Calculated properties

Formula, Space group, Case, Theory, Remark, Result
amorphous Ga-Zn-O with Ga:Zn = 2:1, -, "O atom (bonded to 2 Ga and 1 Zn; 2.62 Å from the defect) at interstitial H (charge -1; as a hydroxyl; nearest metals Ga at 2.4 Å, Zn at 2.7 Å, Ga at 2.8 Å, Ga at 3.0 Å and Ga at 3.0 Å)", r²SCAN, such values missed their lab check; a learned potential made the glass; metals trap two of the electrons, oxygen-17 quadrupolar coupling C_Q 5.44 MHz; η_Q 0.11
α-quartz silicon dioxide, -, "fluorine interstitial, μ_tot(q = +1) = 0 μB, μ_tot(q = 0) = 1 μB, q = 0 in a metastable atomic configuration", DD-r²SCAN, the same atoms are lower as another defect; a lower electronic state was found; such values missed their lab check, emission FWHM at 0 K for electron capture in charge state +1 1.69 eV
H-covered Si(001)-2×1, -, "reaction Si(SiH3)4(g) + H* → Si(SiH3)3* + SiH4(g) (exchange with a surface group; the two bonds swap partners) at a surface Si atom, 2.36 nm² cell", HSE06-D3(BJ)//r²SCAN+rVV10 with a CCSD(T) cluster correction, not checked against measurements, ΔE_ads of the pre-reaction complex (negative when bound) -0.71 eV; overall reaction energy ΔE (isolated reactants → isolated products) -0.81 eV; reaction energy from isolated reactants to adsorbed products (before desorption) -0.84 eV; volatile by-product desorption energy 0.03 eV
monoclinic HfO2, P21/c, "Sn on Hf's site next to interstitial Li, net spin 1 μB at charge 0 and 0 μB at charge -1, in a metastable form at charge 0", DD-r²SCAN, "one charge is never the lowest (negative U); the host also self-traps holes; such barriers missed their lab check, and real ones can be far lower", Marcus barrier height for hole trapping at the defect with charge -1 2.31 eV
unmodified copper (100), -, "ordered monolayer of the sulfonic acid C4H10O3S (R-SO3H → RSO3* + ½ H2, R = butyl), molecular coverage 3.94 nm⁻², 1 per periodic cell", optB88-vdW on rev-vdW-DF2 geometries, this kind of calculation missed its lab check; such changes were mostly too negative; noisy by about 0.05 eV, change in work function after coating (Δφ) -1.95 eV
BN, F-43m, "C on N's site next to a vacancy of B, charge -2, C3v symmetry", HSE06 at r²SCAN's lattice, -, "interatomic distance d_C–B from the defect C, averaged over 3 adjacent B atoms 1.558 Å"
wurtzite AlN, P63mc, "Tc on Al's site, charge +1, spin 1/2, about Cs symmetry, nucleus: Al with 4 N at 1.89 to 1.91 Å, 3.22 Å from the atom with the most spin", r²SCAN on HSE06 geometries, -, ²⁷Al nuclear quadrupole coupling constant (NQCC) -1.61 MHz; atomic spin population (Voronoi partitioning) 0.005 electrons
amorphous Ga-Zn-O with Ga:Zn = 1:5, -, "O atom (neighbours Zn at 1.80 Å (which has 3 O), Ga at 1.91 Å (4 O), Zn at 2.08 Å (4 O); 2.21 Å from the defect) at an O vacancy (charge +2; the missing O was bonded to 1 Ga and 3 Zn; nearest metals Ga at 2.0 Å, Zn at 2.1 Å, Zn at 2.6 Å, Zn at 2.7 Å and Ga at 3.2 Å), smeared by 1 eV, energy axis anchored to the peak position measured for ZnO", r²SCAN with half a core hole, such values missed their lab check; a learned potential made the glass, "O K-edge absorption threshold (taken at a cross-section of 0.25 Mb) 531.50 eV; centre of gravity of the oxygen K-edge X-ray absorption spectrum over 528–548 eV 538.96 eV; E_peak (O K-edge XAS, peak 1 of 4) 533.2 eV; O K-edge photoabsorption peak location (no. 2 of 4) 535.6 eV; photon energy at the 3rd of 4 O K-edge absorption maxima 543.3 eV; O K-edge XAS peak position (4th of 4 peaks) 546.7 eV"
ordered Hf0.5Zr0.5O2, Pc, "silicon substitutional on hafnium next to a tungsten substitutional on hafnium, polar orthorhombic phase, Hf and Zr in alternate (001) planes, charge +1, spin 1/2, about C1 symmetry, nucleus: Zr with 7 O at 2.05 to 2.26 Å, 3.38 Å from the atom with the most spin", PBEsol on HSE06 geometries, hardly checked against measurements for such a metal; the isotropic part is numerically unsure by about 3 MHz; the isotropic part lacks core polarization, ⁹¹Zr isotropic hyperfine coupling constant -21.4 MHz
"(Ca, Zr) co-doped layered hexagonal GaN with 16.7% Ca and 16.7% Zr on the cation sites, layers held flat", -, "lattice-matched in plane to wurtzite (0001), biaxially strained by +2%, one SQS supercell (Ga32Ca8Zr8N48)", r²SCAN, not checked against measurements, energy relative to the wurtzite film 250.6 meV per formula unit
amorphous Ga-Zn oxide (Ga:Zn = 5:1), -, "O atom (bonded to 1 Ga and 2 Zn; 3.30 Å from the defect) at interstitial H (charge -1; as a hydroxyl; nearest metals Ga at 2.5 Å, Ga at 2.5 Å, Ga at 2.5 Å, Zn at 2.6 Å and Ga at 3.2 Å)", r²SCAN, "not checked against measurements; a learned potential made the glass; metals trap two of the electrons; without the cell's charged background, about 0.2 eV higher per unit of positive charge; with the core hole its sign may differ", "O 1s binding energy shift in the initial-state approximation, relative to the O mean in the pristine film -0.55 eV; initial-state ΔBE(O 1s) vs. the same atom without the defect 0.03 eV"
amorphous indium gallium zinc oxide with an atomic ratio of In:Ga:Zn = 5:1:6, -, O vacancy holding one H (charge 0; with one electron trapped on metals), HSE06 on r²SCAN geometries, not checked against measurements; a learned potential made the glass; such forms are almost never the stable ones; most sites may ionize in a larger cell; some sites aren't minima in HSE06; some sites have a separate and much higher structure than the next lower charge's, "square root of the second central moment of the full In, Ga and H EPR hyperfine pattern (mean over 14 sites) 296.9 mT; standard deviation σ of the entire electron paramagnetic resonance spectrum due to indium, gallium and hydrogen hyperfine splittings, smallest of 14 sites 21.4 mT; largest overall EPR linewidth (standard deviation) from In, Ga and H hyperfine interactions across 14 sites 771.9 mT; 1σ dispersion across 14 sites of the root-mean-square width of the complete electron paramagnetic resonance spectrum from In, Ga and H hyperfine couplings 219.4 mT"
reaction Al(CH3)2Cl* → Al(CH3)2* + Cl* on Al-terminated γ-TiAl(110) precovered with 7.3 Br per nm², -, 1.37 nm² of surface per periodic cell, harmonic transition-state theory on rev-vdW-DF2, "this method missed its lab check on clean surfaces' barriers; the layer has a lower arrangement that the search missed; the surface itself rearranges; may include a further rebuilding of the surface; any barrier to entering the layer is left out; may be too fast, as any rise to the separated fragments isn't counted", "log10 of the reactive sticking probability at 300 °C, assuming no blocking by the layer -0.5"
a-In-Sn-Zn-O (In:Sn:Zn = 1:1:1) containing an H_i defect, -, mean across sites, HSE06 (relaxed in HSE06), "a learned potential made the glass; not checked against measurements; some of its traps are shallow in r2SCAN, and may ionise in a larger cell", hydride-to-hydroxyl conversion energy at charge -1 with two electrons trapped beside the OH -0.56 eV
atomic H adsorbed on Ir(111) precovered with 2.5 Me-amd per nm², -, "1.61 nm² cell, Me-amd: N,N'-dimethylacetamidinate", r²SCAN+rVV10//rev-vdW-DF2, the same calculation in rev-vdW-DF2 missed its lab check on clean surfaces; the clean surface's cell may differ in width, ΔE_ads relative to the clean surface (positive = weaker adsorption) 0.01 eV
N diffusion along the coincident-site Mo(110)/TiN(111) heterointerface (Ti-terminated TiN), -, "lattices matched 14:13 by surface cells, in-plane rotation 0.8°, TiN lattice strained to fit by 0.2% and -2.7%", r²SCAN, this method missed its lab check; an idealized interface, energy of N in the substitutional position above its ground-state configuration there 2.74 eV; energy of the N interstitial relative to the lowest-energy N configuration there 0.00 eV